[ωB97M-V/SMD//B3LYP-D4] aqueous cleavage of the In-N bond of [In(OH)3-NH2]⁻ (a cluster model of InN in an alkali) by acid hydrolysis with H3O⁺, 3 additional explicit water molecules, 1 M etchant, hydrolysis (remark: this method missed its lab check; the metal has fewer neighbors than in many solids, so may react far more easily than its film; the metal may hold too few waters; ωB97M-V's barriers on metals are below measured ones): maximum Gibbs energy rise from the reactants or any minimum to a later transition state at 25 °C = 45.0 kJ mol⁻¹, lg(k/s⁻¹) per bond from Eyring theory at 25 °C and c(etchant) = 1 mol/L = 4.9
[r2SCAN-D4/SMD//B3LYP-D4] the aqueous cleavage of the In-Sb bond of In(OH)2(H2O)-SbH2 (a cluster model of InSb) by H3PO4, 3 further explicit waters, etchant at 1 mol/L, a path on which the metal first binds the new group (remark: this method missed its lab check; includes the metal's uptake of water; the metal may hold too few waters): ΔG_PC relative to isolated reactants (T = 25 °C) = 8.1 kJ mol⁻¹
[DD-RSH-CAM] quartz-type GeO2, Mo_i center (remark: a lower state may be missing; less sure for a partly filled d or f shell; an unsure finite-size correction; the carriers may be the host's own; a charge may not be stable; the host's gap may be too wide; this method missed its lab check): transition level ε(6+/5+) measured from the VBM = 1.47 eV, transition level ε(6+/5+) measured down from the CBM = 7.20 eV
[harmonic transition-state theory on r2SCAN+rVV10//rev-vdW-DF2] reaction Pt(MeCp)(CH3)3* → Pt(cyclo[C(CH2)CHCHCHCH])(CH3)3* + H* on Si-terminated PtSi(011) (axes b < a < c) (remark: the same calculation in rev-vdW-DF2 missed its lab check on barriers; a pose with a barely broken bond is lower): log10 of the reverse rate coefficient in s⁻¹ per surface site at 300 °C, for unit coverages of the reacting species = -2.7
[r2SCAN-D4//ωB97X-D3(BJ)] the gas-phase dissociative electron attachment e⁻ + Co(MeCp)2 → Co(MeCp)⁻ + MeCp (remark: not checked against measurements): reaction threshold energy from thermochemistry at 0 K = 3.07 eV
[HSE06 hybrid DFT] GaInO4Zn in P2/m, No. 10, Re_Ga center, ordered cations, spin moment of 2 μB in the +2 charge state and 3 μB in the +1 charge state: transition level ε(2+/+) measured from the VBM = 2.80 eV, transition level ε(2+/+) measured down from the CBM = 0.22 eV
[optB88-vdW//r2SCAN+rVV10] methylated amorphous SiO2 (a model of SiOCH), with 2.8 Si-CH3 and 1.4 OH per nm², reaction O-H* + Ru(EtCp)(dmpd) → O-Ru(EtCp)* + Hdmpd (Ru(EtCp)(dmpd) = (2,4-dimethylpentadienyl)(ethylcyclopentadienyl)ruthenium) at a full inhibitor layer of acetic acid (bound by AcOH + OH* → C2H3O2* + H2O; 0.7 per nm²), 1.45 nm² cell (remark: not checked against measurements; one patch of a glass that a learned potential made; the slab may have a lower form; the top may be a constrained point on the way into the layer): energy of the transition state with respect to the separated reactants = 0.58 eV, activation barrier from the adsorbed state = 1.48 eV, ΔE_TS, inhibited minus uninhibited surface, each at its best site = 0.46 eV
[HSE06 hybrid DFT] β-N4Si3, Mg_Si-O_N complex, lowest formation energy configuration for each q (remark: the supercell may bias an open shell's anisotropy; not checked against measurements): lowest eigenvalue of the elastic dipole tensor in charge state +1, with the Fermi level at the VBM (positive for lattice expansion) = 10.4 eV, intermediate principal value of the elastic dipole tensor (positive = expansive) for charge state +1, Fermi level at the VBM = 11.5 eV, maximum principal elastic dipole, charge +1, E_F − E_VBM = 0 (positive for expansion) = 18.6 eV
[LAK on r2SCAN geometries] amorphous indium gallium zinc oxide with an atomic ratio of In:Ga:Zn = 1:1:2, O atom (bonded to 1 In, 1 Ga and 1 Zn; to 1 In, 1 Ga and 2 Zn without the defect; 2.84 Å from the defect) at an O vacancy (charge +2; the missing O was bonded to 1 In and 3 Zn; nearest metals In at 2.1 Å, Zn at 2.3 Å, Zn at 2.5 Å, Zn at 2.8 Å and Ga at 3.4 Å) (remark: such values missed their lab check; a learned potential made the glass): C_Q(¹⁷O) = 5.36 MHz
[r2SCAN+rVV10] anatase TiO2(001) bearing 4.7 terminal OH groups per nm², after uptake of 3.1 HCl per nm², cell area 1.28 nm² (remark: from a provisional projection): ⟨ICOHP⟩ of Cl–Ti bonds, added Cl bound to 1 Ti = -2.95 eV, ICOBI_avg (Cl–Ti) for added Cl with 1 Cl–Ti bonds = 0.56
[HSE06 hybrid DFT] MnP-type PdSi, at the r2SCAN equilibrium geometry, lattice constants ordered b < a < c: average Fermi velocity = 9.76 ×10⁵ m/s
[HISS] wurtzite GaN in P63mc, K on Ga's site, net spin 2 μB at charge 0 and 1 μB at charge -1 (remark: the spin is unsure; such barriers missed their lab check, and real ones can be far lower): Marcus-theory energy barrier to electron capture, initial charge 0 = 0.97 eV, Marcus-theory energy barrier to hole capture, initial charge -1 = 0.23 eV